compound  space group  case  method  remark  result
CsAuSe2S  C2/c  (001) surface, 10.6 Å film  r²SCAN  -  surface energy per unit area 0.12 J/m2
Co$_{4}$Ni$_{5}$  I4/mmm  (100) slab, 11.0 Å film  r2SCAN+rVV10  -  magnetization M 1.25 Bohr magnetons per atom
RbNaPtF$_{6}$  P312  neutral interstitial Ar, 27-atom cell, from the pure elements  LDA  doubtful: it includes the strain energy of another functional's geometry  formation energy 0.11 eV
CsCdCl$_{2}$Br  P4/mmm  S at the Cl position, 1 in 12  GGA-PBEsol  -  a-axis length 5.229 Å; unit cell dimension c 5.462 Å; ⟨d⟩ from the doped site to its 2 NNs 2.542 Å; relative change in volume per atom 0.404 %